Computed values

formula	system	functional	remark	result
bare Mo(110)	reaction Hf(NMe2)4 → C8H23HfN4* + H* (by C-H scission; Hf(NMe2)4 = tetrakis(dimethylamido)hafnium) at a full inhibitor layer of pyridine (bound by pyridine → C5H4N* + ½ H2; 4.6 per nm²), 1.54 nm² cell	r²SCAN+rVV10	not checked against measurements; a product has no bond to the surface, and might desorb	reaction energy (from the separated reactants to the adsorbed products) 0.15 eV
the reaction SiClI3* → SiI3* + Cl* on Si-terminated NiSi2(111)	-	optB88-vdW//rev-vdW-DF2	not checked against measurements	reaction energy (each species adsorbed separately) -1.23 eV